At the r²SCAN level, chalcopyrite CdSnSb2 shows a single-crystal elastic constant C44 of 26.91 GPa, a Hill-averaged Poisson ratio of 0.296, a polycrystalline P-wave velocity of 3.516 km s⁻¹, a S-wave velocity of the polycrystalline material of 1.891 km s⁻¹ and a Θ_D (elastic) of 192.2 K.
At the HSE06 level, alpha-UB2C shows a calculated band gap of 0.00 eV. In the lab, UB2C (β, rhombohedral, R-3m) shows a band gap of 0 eV (a metal, no gap).
According to r²SCAN, Cr2Rh5 in C2/c has a V/N of 13.1 Å³/atom.
According to HSE06, the (110) surface of Sc8PdCu2 in C2/m (8.9 Å film) (remark: doubtful: it includes the strain energy of another functional's geometry) has a specific surface energy of 1.54 J m-2.
According to WC, the (10-10) facet of hexagonal Mg3Y3Rh2Zn in P-62m, No. 189 (6.4 Å film) has a work function Φ of 2.60 eV.
At the LDA level, the (100) facet of tetragonal Hf2CuGa2 in P4/mbm, No. 127 (12.7 Å film) shows a mean density of states in a window of roughly ±0.2 eV centred on E_F of 0.508 states/eV per atom.
According to HSE03, the neutral O vacancy (VO) (6-fold site) in orthorhombic Sr2Fe3O3S2 in Pbam, No. 55 (40-atom cell) has a total spin moment m_s of the cell of 46 Bohr magnetons and a largest local magnetic moment (spin contribution) of 3.439 Bohr magnetons.
At the AM05 level, a Sn dopant on a Mg site (SnMg) in rock salt MgSe in Fm-3m, No. 225 (1 in 27) shows a calculated widest band gap in the vicinity of the Fermi level of 1.716 eV and a calculated E_LUMO − E_HOMO of 1.716 eV. Experimentally, undoped MgSe (zincblende, F-43m) has a band gap of 4.0 eV.